Crystal & Symmetry & System & Method & Remark & Result \\
\hline
a-In–Ga–Zn–O with cation ratio In:Ga:Zn = 3:1:2 & - & Zn atom (bonded to 5 O; 3.67 Å from the defect) at an O vacancy holding one H (charge +1; as H on metal; the missing O was bonded to 2 In and 1 Ga; nearest metals In at 2.0 Å, In at 2.4 Å, Ga at 2.4 Å, Ga at 3.2 Å and Zn at 3.5 Å) & r²SCAN & such values missed their lab check; a learned potential made the glass & ⁶⁷Zn C_Q 28.3 MHz; η (EFG) 0.55 \\
InGaZnO4 (amorphous, quench rate = 3 K/ps) & - & O atom (bonded to 1 In, 1 Ga and 1 Zn; 2.95 Å from the defect) at interstitial H (charge -1; as H on metal; nearest metals Zn at 1.6 Å, Zn at 1.8 Å, Ga at 3.0 Å, Zn at 3.4 Å and Zn at 3.4 Å) & HSE06 on r²SCAN geometries & such values missed their lab check; a learned potential made the glass; usually not the lowest form at this charge; includes a lasting rearrangement of the glass & ¹⁷O quadrupolar coupling constant C_Q 5.85 MHz \\
gaseous BF2(OH) & - & name: difluoro(hydroxy)borane & binary-encounter-Bethe (BEB) theory on Hartree-Fock orbitals with an ωB97M-V threshold & not checked against measurements & σ_ion (total, electron impact, 15 eV) 0.0457 Å²; σ_ion (total, electron impact, 20 eV) 0.440 Å²; σ_ion (total, electron impact, 30 eV) 1.91 Å²; σ_ion (total, electron impact, 50 eV) 3.66 Å²; σ_ion (total, electron impact, 70 eV) 4.44 Å²; σ_ion (total, electron impact, 100 eV) 4.83 Å² \\
gas-phase reaction Ni(CO)3 → Ni(CO)2 + CO & - & - & a collision-limit estimate on r²SCAN-D4//PBE0-D3(BJ) & not checked against measurements & maximum possible log10 k∞ at 200 °C, k∞ in s⁻¹ -0.6; maximum possible log10 k∞ at 300 °C, k∞ in s⁻¹ 2.7; maximum possible log10 k∞ at 400 °C, k∞ in s⁻¹ 4.9 \\
gaseous Zr(CH2Ph)Cl3 & - & name: (benzyl)trichlorozirconium & binary-encounter-Bethe (BEB) theory on Hartree-Fock orbitals with an ωB97M-V threshold & not checked against measurements; Hartree-Fock's electronic state may differ from DFT's & σ_ion (total, electron impact, 70 eV) 27.1 Å²; σ_ion (total, electron impact, 100 eV) 26.3 Å²; σ_ion (total, electron impact, 200 eV) 20.7 Å²; σ_ion (total, electron impact, 500 eV) 12.1 Å²; σ_ion (total, electron impact, 1000 eV) 7.31 Å² \\
hydroxylated monoclinic ZrO2(-111), with 4.5 bridging OH per nm² & - & reaction O-H* + Hf(NMe2)4 → O-Hf(NMe2)3* + HNMe2 (Hf(NMe2)4 = tetrakis(dimethylamido)hafnium), 1.33 nm² cell, gas at 10 Pa & transition-state theory on HSE06-D3(BJ)//r²SCAN+rVV10 & r2SCAN+rVV10 missed its lab check on sticking probabilities; includes a rearrangement of the surface & Arrhenius activation energy for reaction from the adsorbed state (250 °C) 0.41 eV; log10 of the surface reaction rate constant relative to the adsorbed state, k in s⁻¹, T = 250 °C 9.3 \\
2H-MoS2:V (P63/mmc, 12.5% Mo-site substitution, [V] = 2.3×10²¹ cm⁻³) & - & layered bulk crystal, periodic neutral dopants, pristine r2SCAN+rVV10 cell, no SOC & HSE06 on r²SCAN+rVV10 geometries & not checked against measurements & mean E − E_VBM of the V d level in the CB 2.05 eV; bottom of the V d level in the conduction band, measured from the valence band maximum 1.82 eV; E_max(V d level in CB) − Ev 2.56 eV; degree of filling of the V d-derived band lying in the conduction band 0.0 %; V-projected weight of the V d resonance in the conduction band 37 % \\
OH-terminated amorphous SiO2 (4.1 OH nm⁻²) & - & C atom (bonded to 3 H and Al; C-Al 1.96 Å; one of 2 alike) of intact adsorbed AlMe3, adsorbed at an areal density of 0.69/nm² & r²SCAN ΔSCF on r²SCAN+rVV10 geometries & its lab check passed, but had no case like this; one small patch, and a learned potential made the glass; the surface is metastable, as it has a lower form; at best metastable, as a reacted form is lower & BE(C 1s) relative to E_vac of the surface prior to adsorption (single-line experimental calibration) 288.09 eV \\
the reaction Rh(PF3)4* → Rh(PF3)3* + PF3* on Si-terminated MnP-type RhSi(011) (axes b < a < c) & - & - & optB88-vdW//rev-vdW-DF2 & this method puts whole depositions too far uphill & ΔrE for separately adsorbed species -1.67 eV \\
reaction RuCp2* + O* → Ru(cyclo[CCHCHCHCH])(Cp)* + OH* on Ru(0001) precovered with 5.0 O per nm² & - & in-plane cell area 1.59 nm² & rev-vdW-DF2 & this method missed its lab check on clean surfaces' barriers; only an estimate, as no saddle converged & transition-state energy relative to the separately adsorbed reactants 0.86 eV \\
Cu 4-mer on monolayer hexagonal BN & - & most favorable adsorption geometry found, cluster unreacted with the surface & r²SCAN+rVV10 & this method missed its lab check & energy released per atom when isolated adatoms aggregate into the cluster (positive if exothermic) 1.44 eV; ΔE for detaching one adatom to infinite separation on the surface 2.26 eV; formation energy per metal atom (reference: bulk metal) 2.12 eV; Eb/n relative to isolated gas-phase atoms (positive = bound) 2.02 eV; binding energy relative to separate adsorbed clusters of 2 and 2 atoms (positive if bound) 1.46 eV \\
a-In–Ga–Zn–O with cation ratio In:Ga:Zn = 2:1:2 & - & Ga atom (neighbours O at 1.81, 1.82, 1.86 and 1.91 Å; nearest metal Ga at 3.20 Å), no defects, quench #1 & r²SCAN & not checked against measurements; a learned potential made the glass & initial-state contribution to the Ga 1s binding energy shift from the average over Ga atoms in the defect-free film 0.30 eV \\
H adsorbed on clean Ni(110), coverage 1.5 nm⁻² & - & reaction H(g) → H(surface), surface area of 0.68 nm² per cell & r²SCAN+rVV10 & this method missed its lab check; its electronic state is in doubt & mean energy of reaction for building up this coverage from zero -2.81 eV \\
shorted SrRuO3(001)/BaTiO3(001)/SrRuO3(001) MFM stack (tetragonal P4mm ferroelectric, SrO electrode termination) & - & 17 cation planes thick, ending in TiO2, at -2.2% biaxial strain, cubic perovskite SrRuO3 strained to fit the film, abrupt single-domain model, at the interface that the polarization points toward & r²SCAN+rVV10 & not checked against measurements & density of atomic contacts across the interface between film-side Ti and electrode-side Sr 26.6 per nm²; shortest Ti(film)–Sr(electrode) distance 3.37 Å; average Ti(film)–Sr(electrode) bond length 3.37 Å; density of atomic contacts across the interface between film-side Ba and electrode-side Sr 6.6 per nm²; shortest Ba(film)–Sr(electrode) distance 4.08 Å; average Ba(film)–Sr(electrode) bond length 4.08 Å \\
zirconium silicon telluride (ZrSiTe) & P4/nmm & r2SCAN lattice parameters and atomic positions & PBEsol + Boltzmann transport with a constant mean free path & the same calculation in r2SCAN missed its lab check; without dispersion, so weakly bound layers or chains may lie too far apart; so anisotropic that a polycrystal's value can lie far from the mean & nH(295 K) from the magnitude of the mean Hall coefficient 0.691 ×10²² cm⁻³; ratio of Hall mobility to mean free path (in nm) at 295 K 3.11 cm² V⁻¹ s⁻¹ \\
single Li impurity atom in H-free SiOC glass with 9% C & - & +1 charge state, Fermi level at the middle of the gap, averaged over supercells using the most stable site in each & PBEsol on r²SCAN geometries & not checked against measurements; the glass is a bond-switching model & heat of solution relative to bulk Li -1.74 eV; E_sol vs. isolated Li atom -3.42 eV \\
gas-phase reaction SnMe3(NEt2) → SnHMe3 + EtN=CHMe & - & - & transition-state theory on PBE0-D3(BJ) & not checked against measurements & log10 of the high-pressure-limit unimolecular rate constant k∞ in s⁻¹ at 200 °C -13.2; log10 of the high-pressure-limit unimolecular rate constant k∞ in s⁻¹ at 300 °C -8.6; log10 of the high-pressure-limit unimolecular rate constant k∞ in s⁻¹ at 400 °C -5.3 \\
antipolar orthorhombic (Pbca) HfO2 doped with 6.25 cat.% Al, charge-compensated by oxygen vacancies on 1.56% of the O sites & - & epitaxially strained to the (111) plane of the polar phase at +1% biaxial strain, in its own lowest-energy orientation, single Hf30Al2O63 SQS & r²SCAN+rVV10 & not checked against measurements & shortest pseudocubic lattice parameter 5.007 Å; middle pseudocubic lattice parameter 5.036 Å; long-axis lattice parameter of the pseudocubic cell 5.221 Å \\
bare, unpassivated (100) TiN & - & F atom (in C4F5; bonded to C, and to Ti of the surface) of reacted hexafluorobutadiene (split into C4F5 (on Ti) and F (on Ti)), adsorbed at an areal density of 0.86/nm² & r²SCAN on r²SCAN+rVV10 geometries & other products may be lower & Bader charge on F in the ground state -0.69 e; F Bader charge (core-hole state, incl. hole charge) -0.02 e; gain in QTAIM electron population of the adsorbate due to the core hole (exaggerates the charge transfer) 0.50 \\
H-passivated Si(001)-(2×1) with one C atom immediately below the reaction site & - & reaction SiCl2(g) + H* → SiHCl2* (insertion in a surface bond) at a surface Si atom, A = 2.36 nm² per surface cell & rev-vdW-DF2//r²SCAN+rVV10 & not checked against measurements & activation barrier relative to the adsorbed state 0.50 eV; transition-state energy relative to the separated reactants 0.02 eV; reverse barrier height Eb,rev 1.66 eV; energetic span δE, max(Ej − Ei) with state j after state i 0.50 eV \\
amorphous Si3N4 with 4.3 NH2 and 4.3 NH per nm² & - & tris(dimethylamino)(methyl)silane adsorbed, 1.16 nm² cell & rev-vdW-DF2//r²SCAN+rVV10 & not checked against measurements; one patch of a glass that a learned potential made; the slab has a lower form & energy of molecular adsorption, with negative values meaning bound -0.70 eV \\
*SiH3I → *SiH3 + *I on the Co/Si-terminated CoSi(100) facet & - & - & harmonic transition-state theory on RPBE//rev-vdW-DF2 & it probably has a faster way to split & decadic logarithm of the forward rate coefficient in s⁻¹ at 200 °C 9.6; decadic logarithm of the forward rate coefficient in s⁻¹ at 300 °C 10.1; decadic logarithm of the forward rate coefficient in s⁻¹ at 400 °C 10.5; log10(k_rev/s⁻¹) at 300 °C, per site at unit coverages 9.3; log10 of the reactive uptake coefficient per gas-surface collision at T = 300 °C 0.0 \\
second transition state in the aqueous oxidation of the Si-H bond of Si(SiH3)(SnH3)(OH)-H (a cluster model of SiGeSn) by peracetic acid & - & 3 further explicit waters, etchant at 1 mol/L, multistep oxidation; at this point: H-O forms, Si-H breaks, O-O breaks and H transfer & B3LYP-D4/C-PCM & - & internuclear distance of the scissile Si–H bond to the leaving group 1.534 Å; modulus of the imaginary frequency ωi 519 cm^-1 \\
OH-containing amorphous SiO2 (OH/Si molar ratio 1/6, cell composition Si36O75H6) & - & reaction Si-O + H2 → Si-H + H-O of one molecule with one Si-O bond, one bond chosen for product stability, 1.63 Å long, coordination 4 O at the attacked Si and 2 Si at the leaving O, angle at that O 125° & PBE0-D3(BJ) on r²SCAN+rVV10 geometries & not checked against measurements; the glass is a bond-switching model & energy of the unreacted molecule adjacent to the bond vs. the isolated molecule and guest-free glass 0.19 eV \\